{"compound": "In₄Ga₂As₃Sb₃", "space_group": "P3m1", "system": "+1% [11̄00] uniaxial strain", "method": "DFT (LDA)", "E_strain [meV per atom]": 0.615, "axial stress under uniaxial loading (tensile positive) [GPa]": 0.669}
{"compound": "Hg₃S₂Se", "space_group": "C2/c", "method": "AM05", "remark": "doubtful", "orientationally averaged effective hole mass (harmonic average) [m0]": 0.805}